Y4SeS3 [P63/mmc, #194]; DFT-r2SCAN; average QTAIM atomic volume of Y: 15.5 Å^3; average QTAIM atomic volume of Se: 31.6 Å^3; average QTAIM atomic volume of S: 27.1 Å^3
PdPtZn6 [P4/mmm]; DFT-r2SCAN; average QTAIM atomic volume of Pd: 17.5 Å^3; average QTAIM atomic volume of Pt: 20.1 Å^3; average QTAIM atomic volume of Zn: 12.3 Å^3
tetragonal TmAgTe2; r2SCAN+rVV10; average QTAIM atomic volume of Ag: 22.6 Å^3; average QTAIM atomic volume of Tm: 16.2 Å^3; average QTAIM atomic volume of Te: 37.2 Å^3
Ag5Au6Bi [Immm, #71]; DFT-r2SCAN; average QTAIM atomic volume of Ag: 16.2 Å^3; average QTAIM atomic volume of Au: 19.8 Å^3; average QTAIM atomic volume of Bi: 21.0 Å^3
divanadium phosphide (V2P) [P-62m, #189]; DFT-r2SCAN; average QTAIM atomic volume of V: 10.2 Å^3; average QTAIM atomic volume of P: 17.0 Å^3
K2Se3 [Cmc21]; r2SCAN+rVV10; average QTAIM atomic volume of K: 21.6 Å^3; average QTAIM atomic volume of Se: 35.3 Å^3
Ba2Ru2Si2C [C2/m, #12]; DFT-r2SCAN; average QTAIM atomic volume of Ba: 27.0 Å^3; average QTAIM atomic volume of Ru: 21.7 Å^3; average QTAIM atomic volume of Si: 22.8 Å^3; average QTAIM atomic volume of C: 14.0 Å^3
HfTaSb [I4/mmm, #139]; DFT-r2SCAN; average QTAIM atomic volume of Hf: 16.3 Å^3; average QTAIM atomic volume of Ta: 17.9 Å^3; average QTAIM atomic volume of Sb: 28.1 Å^3
KTl2Sn2Br7 [Imm2]; r2SCAN+rVV10; average QTAIM atomic volume of K: 24.2 Å^3; average QTAIM atomic volume of Tl: 32.8 Å^3; average QTAIM atomic volume of Sn: 23.5 Å^3; average QTAIM atomic volume of Br: 40.6 Å^3
C14H30N2O14 [P-1]; r2SCAN+rVV10; average QTAIM atomic volume of C: 6.5 Å^3; average QTAIM atomic volume of H: 4.3 Å^3; average QTAIM atomic volume of O: 16.6 Å^3; average QTAIM atomic volume of N: 8.5 Å^3
BaSr2Zn3 [P4/mmm, #123]; DFT-r2SCAN; average QTAIM atomic volume of Ba: 30.8 Å^3; average QTAIM atomic volume of Sr: 22.3 Å^3; average QTAIM atomic volume of Zn: 36.4 Å^3
Rb2HgTeS [P21/m, #11]; r2SCAN+rVV10; average QTAIM atomic volume of Rb: 30.6 Å^3; average QTAIM atomic volume of Hg: 32.9 Å^3; average QTAIM atomic volume of Te: 55.5 Å^3; average QTAIM atomic volume of S: 38.0 Å^3
ScPt3Ga2 [P63/mmc]; DFT-r2SCAN; average QTAIM atomic volume of Sc: 10.3 Å^3; average QTAIM atomic volume of Pt: 20.5 Å^3; average QTAIM atomic volume of Ga: 12.1 Å^3
zinc hydroxyphosphate (Zn2(PO4)(OH)) [Pnnm, #58]; DFT-r2SCAN; average QTAIM atomic volume of Zn: 9.4 Å^3; average QTAIM atomic volume of H: 2.8 Å^3; average QTAIM atomic volume of P: 2.8 Å^3; average QTAIM atomic volume of O: 14.3 Å^3
Ca2Pt4GaSi3 [P-4m2, #115]; DFT-r2SCAN; average QTAIM atomic volume of Ca: 12.9 Å^3; average QTAIM atomic volume of Pt: 24.7 Å^3; average QTAIM atomic volume of Ga: 13.5 Å^3; average QTAIM atomic volume of Si: 12.8 Å^3
Y6In2N [Fm-3m]; DFT-r2SCAN; average QTAIM atomic volume of Y: 19.8 Å^3; average QTAIM atomic volume of In: 44.7 Å^3; average QTAIM atomic volume of N: 15.5 Å^3
Mn3Fe2Ge3O12 [Ia-3d, #230]; r2SCAN+U; average QTAIM atomic volume of Mn: 10.2 Å^3; average QTAIM atomic volume of Fe: 7.4 Å^3; average QTAIM atomic volume of Ge: 7.8 Å^3; average QTAIM atomic volume of O: 12.7 Å^3
Sn3GeO8 [Immm]; DFT-r2SCAN; average QTAIM atomic volume of Sn: 9.8 Å^3; average QTAIM atomic volume of Ge: 6.4 Å^3; average QTAIM atomic volume of O: 12.6 Å^3
ScMoGa [Imma, #74]; DFT-r2SCAN; average QTAIM atomic volume of Sc: 11.9 Å^3; average QTAIM atomic volume of Mo: 21.7 Å^3; average QTAIM atomic volume of Ga: 19.1 Å^3
double perovskite NaBa2IO6; DFT-r2SCAN; average QTAIM atomic volume of Na: 7.3 Å^3; average QTAIM atomic volume of Ba: 22.9 Å^3; average QTAIM atomic volume of I: 8.1 Å^3; average QTAIM atomic volume of O: 14.0 Å^3
TiMoRh6 [P4/mmm]; DFT-r2SCAN; average QTAIM atomic volume of Ti: 8.9 Å^3; average QTAIM atomic volume of Mo: 12.5 Å^3; average QTAIM atomic volume of Rh: 15.1 Å^3
Ca3Pd4 [R-3, #148]; DFT-r2SCAN; average QTAIM atomic volume of Ca: 13.1 Å^3; average QTAIM atomic volume of Pd: 26.3 Å^3
Ca3NiZn [C2/m, #12]; DFT-r2SCAN; average QTAIM atomic volume of Ca: 17.6 Å^3; average QTAIM atomic volume of Ni: 37.7 Å^3; average QTAIM atomic volume of Zn: 42.0 Å^3
TaCl4F [I-4, #82]; r2SCAN+rVV10; average QTAIM atomic volume of Ta: 10.3 Å^3; average QTAIM atomic volume of Cl: 31.8 Å^3; average QTAIM atomic volume of F: 13.0 Å^3
LiCmCl4 [I41/a, #88]; DFT-r2SCAN; average QTAIM atomic volume of Li: 3.8 Å^3; mean Bader volume per curium atom: 18.6 Å^3; average QTAIM atomic volume of Cl: 29.7 Å^3
Rb2CuBr3Cl [Immm, #71]; r2SCAN+U+rVV10; average QTAIM atomic volume of Rb: 27.8 Å^3; average QTAIM atomic volume of Cu: 11.3 Å^3; average QTAIM atomic volume of Br: 37.7 Å^3; average QTAIM atomic volume of Cl: 26.9 Å^3
Tl2InI3 [Immm]; r2SCAN+rVV10; average QTAIM atomic volume of Tl: 33.6 Å^3; average QTAIM atomic volume of In: 32.4 Å^3; average QTAIM atomic volume of I: 50.0 Å^3
LaScNi2Sn2 [P-3m1]; DFT-r2SCAN; average QTAIM atomic volume of La: 24.2 Å^3; average QTAIM atomic volume of Sc: 11.0 Å^3; average QTAIM atomic volume of Ni: 18.3 Å^3; average QTAIM atomic volume of Sn: 26.9 Å^3
Zn2SnGeN4 [I-4]; DFT-r2SCAN; average QTAIM atomic volume of Zn: 10.9 Å^3; average QTAIM atomic volume of Sn: 13.5 Å^3; average QTAIM atomic volume of Ge: 8.8 Å^3; average QTAIM atomic volume of N: 13.7 Å^3
Mg3SnBr8 [R-3m]; r2SCAN+rVV10; average QTAIM atomic volume of Mg: 6.1 Å^3; average QTAIM atomic volume of Sn: 22.1 Å^3; average QTAIM atomic volume of Br: 37.6 Å^3
NaPuMoO4(SO4) [I-4, #82]; r2SCAN+U; average QTAIM atomic volume of Na: 8.7 Å^3; average QTAIM atomic volume of Pu: 17.9 Å^3; average QTAIM atomic volume of Mo: 9.9 Å^3; average QTAIM atomic volume of S: 3.3 Å^3; average QTAIM atomic volume of O: 14.2 Å^3
BiNpCl2F6 [Pmmn, #59]; r2SCAN+rVV10; average QTAIM atomic volume of Bi: 20.6 Å^3; average QTAIM atomic volume of Np: 15.1 Å^3; average QTAIM atomic volume of Cl: 30.6 Å^3; average QTAIM atomic volume of F: 15.2 Å^3